DFT results

formula; functional; remark; result
gas-phase reaction SiH(NMe2)3 + HF → SiHF(NMe2)2 + HNMe2; r²SCAN-D4//PBE0-D3(BJ); "not checked against measurements; the barrier from the reactants' complex may be much higher"; ΔH‡ (298 K), one step, relative to separated reactants -6.4 kJ/mol
gas-phase reaction WO2HI → WO2 + HI; PBE0-D3(BJ); "not checked against measurements; the saddle lies below the separated products"; "ΔH‡_298K for a single step 316.4 kJ/mol; ΔS‡ (298 K, 1 bar), one step 19 J/(mol K)"